Calculated properties

| Formula | Case | Method | Remark | Mean S-Zr ICOHP (added S bonded to 2 Zr) [eV] | Mean S-Zr bond order ICOBI (added S bonded to 2 Zr) |
|---|---|---|---|---|---|
| rearranged form of bare monoclinic ZrO2(001), after replacing 2.8 O per nm² by S | 1.07 nm² surface cell | r2SCAN+rVV10 | from a provisional projection | -4.44 | 0.88 |